DFT results

According to LAK with a full core hole on r2SCAN geometries, an O atom (neighbours Zn at 1.92 Å (which has 4 O), Zn at 2.07 Å (5 O), In at 2.08 Å (5 O)) in a-In-Zn-O (cation ratio In:Zn = 5:1) (defect-free, quenched sample 7, 1 eV broadening, energy scale calibrated to ZnO's measured peak) (remark: not checked against measurements; a learned potential made the glass) has a peak cross-section of the O K-edge absorption (1st of 2 peaks) of 1.02 Mb and a peak cross-section of the O K-edge absorption (2nd of 2 peaks) of 0.52 Mb.
At the GGA-PBEsol level, the band of the symmetric N-C stretch of CH3 bonded to N (2 modes per cell) at the reacting site after the step O-Mo(NMe2)3* → O-MoH(NMe2)2* + MeN=CH2 (earlier: Mo(NMe2)4 binds at O-H and loses NMe2 as HNMe2) on α-cristobalite SiO2(101) with 4.9 single silanols per nm² (1.6 nm² cell) (remark: the product may have lower forms) shows a mean length of the stretching bonds of 1.455 Å.
At the LAK on r2SCAN geometries level, a Ga atom (bonded to 5 O; to 4 O without the defect; 2.49 Å from the defect) at interstitial H (charge -1; as a hydroxyl; nearest metals Ga at 2.5 Å, Zn at 2.6 Å, Ga at 2.7 Å, Zn at 2.7 Å and Zn at 2.9 Å) in a-Ga-Zn-O (cation ratio Ga:Zn = 2:1) (remark: such values missed their lab check; a learned potential made the glass; metals trap two of the electrons; includes a lasting rearrangement of the glass) shows a quadrupole coupling C_Q of ⁷¹Ga of -17.0 MHz.
At the optB88-vdW on rev-vdW-DF2 geometries level, an ordered monolayer of the carboxylic acid C7H5F9O2 (R-COOH → RCOO* + H*, R = 1H,1H,2H,2H-perfluorohexyl, H* on a surface anion) on bare wurtzite ZnO(10-10) (1.99 molecules per nm², 1 per cell) (remark: not checked against measurements) shows a reaction energy per molecule (from the uncoated surface and the gas, negative if favourable) of -3.36 eV.
At the RPBE//r2SCAN+rVV10 level, the reaction AlMe2Cl → AlMeCl* + Me* (dissociative adsorption) on TiN(100) clean surface (1.16 nm² cell) (remark: not checked against measurements; its electronic state is in doubt) shows an adsorption energy before reaction (negative if bound) of -0.80 eV, a reaction energy (from the separated reactants to the product) of 0.98 eV and a reaction energy (from the separated reactants to the product, at the best site found) of 0.43 eV.
At the r2SCAN+rVV10//rev-vdW-DF2 level, Ir(CH2CHCH2)3* → Ir(CH2CHCH2)2(CH2CCH2)* + H* on Ir(211) precovered with 5.5 H/nm² (1.82 nm² cell) (remark: the same calculation in rev-vdW-DF2 missed its lab check on clean surfaces' barriers; any barrier to entering the layer is left out) shows an energy of the transition state relative to the gas-phase reactant of -3.54 eV.
At the r2SCAN meta-GGA level, Ga2O3 [C2/m] (β-gallia-type structure, axes b < c < a, β = 104°, in compression along [001], other stresses relaxed) shows a lowest phonon frequency (over a small supercell's wavevectors without the translations, negative if imaginary, at 10% compressive strain) of 2.11 THz.
According to r2SCAN+rVV10, an O atom (bonded to C and Si, and to Si of the surface) of intact adsorbed Si(OEt)4 on bare, unpassivated NiSi(010) (space group No. 62, Pnma setting, b shortest) (coverage 0.44 per nm²) (remark: the thin slab distorts; the surface is metastable, as it has a lower form) has a bond length O-C of 1.50 Å, a bond length O-Si of 1.68 Å, a bond length O-Si (to the surface) of 1.95 Å and a height above the adsorbate-free surface's top heavy atom of 1.8 Å.
At the B2GP-PLYP-D3(BJ)//ωB97X-D3(BJ) level, the gas-phase ion-pair formation e⁻ + P(NH2)(NHtBu)2 → P(NHtBu)2⁺ + NH2⁻ + e⁻ (remark: not checked against measurements) shows a thermochemical threshold energy at 0 K of 7.81 eV.
At the LAK on r2SCAN geometries level, an H atom (neighbours In at 1.86 Å (which has 4 O), In at 2.02 Å (5 O); nearest O at 2.47 and 2.57 Å) at interstitial H (charge -1; as H on metal; nearest metals In at 1.9 Å, In at 2.0 Å, In at 2.7 Å, In at 2.9 Å and In at 3.5 Å) in a-In–Ga–Zn–O with cation ratio In:Ga:Zn = 4:1:1 (remark: such values missed their lab check, which had only other elements; a learned potential made the glass; usually not the lowest form at this charge) shows a quadrupole coupling C_Q of ²H of 0.038 MHz and a field-gradient asymmetry η of 0.82.
At the RPBE on r2SCAN geometries level, the recoil ejection of Si from the surface of rearranged form of bare β-Si3N4(0001) (kick 50° from the outward normal at a random open azimuth to the Si atom, which has 3 Si-N bonds to the surface and lies 0.66 Å below the highest atom, 1.50 nm² cell at 0 K) (remark: not checked against measurements) shows a frozen-atom removal energy (to take neutral Si far away with every atom frozen) of 12.21 eV.
At the HSE06 ΔSCF on r2SCAN+rVV10 geometries level, a C atom (in C6H14N; bonded to 3 H and C; one of 4 alike) of the adsorbed product of the step SiH3* → SiH2* + H* (earlier: SiH3(NiPr2) dissociates at its bond to NiPr2) on TiO2(101) (anatase, clean surface) (coverage 0.86 per nm²) (remark: not checked against measurements; the product may have lower forms) shows a core-level C 1s binding-energy shift (relative to C bonded to 3 H and C in gaseous SiH3(NiPr2)) of -0.68 eV.
At the DFT-LDA level, vacancy-compensated La-doped HfO2 (monoclinic, P21/c) with 6.25% La on cation sites and 1.56% vacancies on O sites (clamped to the polar phase's (001) plane at -1% biaxial strain, in its own lowest orientation, one quasi-random Hf30La2O63 cell) (remark: not checked against measurements) shows an energy relative to the polar Pca21 film of -13.1 meV per formula unit.
According to r2SCAN meta-GGA, an O atom (bonded to 4 In; 3.40 Å from the defect) at interstitial H (charge -1; as a hydroxyl; nearest metals Zn at 2.5 Å, Zn at 2.6 Å, Ga at 2.7 Å, In at 2.9 Å and Zn at 3.0 Å) in a-In–Ga–Zn–O with cation ratio In:Ga:Zn = 1:1:2 (remark: such values missed their lab check; a learned potential made the glass; metals trap two of the electrons, and in HSE06 such forms are almost never as stable as charge +1; includes a lasting rearrangement of the glass) has a quadrupole coupling C_Q of ¹⁷O of -2.47 MHz and a field-gradient asymmetry η of 0.23.
According to DD-r2SCAN, Al-site Hf paired with O-site N in sapphire (aluminum(III) oxide) (in its lowest form at each charge) (remark: not checked against measurements) has a transition level above valence band (+1/0) of 3.32 eV, a pressure coefficient of the transition level's height above the valence band (+1/0) of 0 meV/GPa and a pressure coefficient of the transition level's depth below the conduction band (+1/0) of 50 meV/GPa.
At the HSE06 on r2SCAN geometries level, an H atom (neighbours Ga at 1.73 Å (which has 4 O), In at 2.25 Å (5 O); nearest O at 2.45 and 2.58 Å) at interstitial H (charge -1; as H on metal; nearest metals Ga at 1.7 Å, In at 2.3 Å, Ga at 2.9 Å, Ga at 3.2 Å and In at 3.3 Å) in amorphous In-Ga oxide (In:Ga = 3:1) (remark: such values missed their lab check, which had only other elements; a learned potential made the glass; usually not the lowest form at this charge) shows a quadrupole coupling C_Q of ²H of 0.055 MHz and a field-gradient asymmetry η of 0.09.